First-principles data

orthorhombic Co<sub>3</sub>Pt<sub>2</sub>PdNi<sub>2</sub> (space group Pmmm, No. 47); MS1; 589 nm reflectivity 65.09 %; 589 nm refractive index 2.815; extinction coefficient k at 589 nm 4.207; 193 nm refractive index 1.229; extinction coefficient k at 193 nm 1.756
cubic Hf<sub>3</sub>Ru (space group Pm-3n, No. 223); r2SCAN meta-GGA; 589 nm reflectivity 63.42 %; 589 nm refractive index 4.232; extinction coefficient k at 589 nm 4.348; 193 nm refractive index 1.875; extinction coefficient k at 193 nm 2.034
1T-TiSe<sub>2</sub>, +0.75% uniaxial strain parallel to [1-100]; MS2; 589 nm reflectivity 38.68 %; 589 nm refractive index 2.054; extinction coefficient k at 589 nm 2.018; 193 nm refractive index 1.052; extinction coefficient k at 193 nm 1.584 [measured: unstrained TiSe2 (P-3m1): refractive index 5.92]
orthorhombic Ta<sub>2</sub>Zn (space group Fmmm, No. 69); r2SCAN meta-GGA; 589 nm reflectivity 51.69 %; 589 nm refractive index 2.911; extinction coefficient k at 589 nm 2.968; 193 nm refractive index 1.523; extinction coefficient k at 193 nm 2.359
hexagonal PtGe (space group P6<sub>3</sub>/mmc, No. 194), cell parameters taken from NiGe; r2SCAN meta-GGA (remark: doubtful: two programs disagree under PBEsol); 589 nm reflectivity 59.68 %; 589 nm refractive index 2.143; extinction coefficient k at 589 nm 3.374; 193 nm refractive index 2.170
NaGaTe₂ (space group #166); DFT (PBEsol); 589 nm reflectivity 40.89 %; 589 nm refractive index 4.042; extinction coefficient k at 589 nm 1.390; 193 nm refractive index 1.059; extinction coefficient k at 193 nm 2.147
monoclinic CdCuZn<sub>2</sub>O<sub>4</sub> (space group P2/m, No. 10); r2SCAN meta-GGA; 589 nm reflectivity 11.36 %; 589 nm refractive index 1.807; extinction coefficient k at 589 nm 0.524; 193 nm refractive index 1.906; extinction coefficient k at 193 nm 0.820
monoclinic Zr<sub>4</sub>NiPt<sub>3</sub>Ge<sub>4</sub> (space group Pm, No. 6); DFT (PBEsol); 589 nm reflectivity 50.14 %; 589 nm refractive index 3.925; extinction coefficient k at 589 nm 2.689; 193 nm refractive index 1.950; extinction coefficient k at 193 nm 2.286
tetragonal PdNi<sub>2</sub>Si<sub>2</sub> (space group I4/mmm, No. 139); DFT (PBEsol); 589 nm reflectivity 60.02 %; 589 nm refractive index 2.816; extinction coefficient k at 589 nm 3.689; 193 nm refractive index 1.681; extinction coefficient k at 193 nm 2.082
Ta2B (space group I4/mcm), +4.5% biaxial strain in the (001) plane; r2SCAN meta-GGA; 589 nm reflectivity 50.70 %; 589 nm refractive index 3.981; 193 nm refractive index 2.481; extinction coefficient k at 193 nm 2.202
hexagonal Hf<sub>6</sub>GaSi (space group P-6m2, No. 187); r2SCAN meta-GGA; 589 nm reflectivity 50.56 %; 589 nm refractive index 3.133; extinction coefficient k at 589 nm 2.876; 193 nm refractive index 1.709; extinction coefficient k at 193 nm 2.464
InGa4AlN6 (space group P3); HSE06+BSE; 589 nm reflectivity 18.36 %; 589 nm refractive index 2.500
Hf6PtAl2 (space group P-62m), +1.6% uniaxial strain along [1-100], other dimensions held; MVS; 589 nm reflectivity 48.37 %; 589 nm refractive index 3.526; extinction coefficient k at 589 nm 2.614; 193 nm refractive index 1.641; extinction coefficient k at 193 nm 1.907
Zr2Ta3Cr (space group R-3m); WC; 589 nm reflectivity 62.23 %; 589 nm refractive index 3.983; extinction coefficient k at 589 nm 4.165; 193 nm refractive index 1.285; extinction coefficient k at 193 nm 2.669
orthorhombic HfCuSn (space group Pnma, No. 62); DFT (PBEsol); 589 nm reflectivity 47.74 %; 589 nm refractive index 3.515; extinction coefficient k at 589 nm 2.553; 193 nm refractive index 1.442; extinction coefficient k at 193 nm 2.674
tetragonal Mn<sub>2</sub>RuGaN (space group P4/mmm, No. 123); DFT (PBEsol); 589 nm reflectivity 63.91 %; 589 nm refractive index 3.378; extinction coefficient k at 589 nm 4.275; 193 nm refractive index 1.466; extinction coefficient k at 193 nm 2.819